According to DFT-r2SCAN, Ba(AsF6)F (P-1) has an electron band mass of 1.00 m_e.
At the r²SCAN+rVV10 level, PSe (C2/m) shows an electron band mass of 0.29 m_e.
According to r²SCAN+rVV10, NpCu2NaCl8 (P-1) has an electron band mass of 8.90 m_e.
According to DFT-r2SCAN, Ca2MgB2O6 (R-3m) has an electron band mass of 0.63 m_e.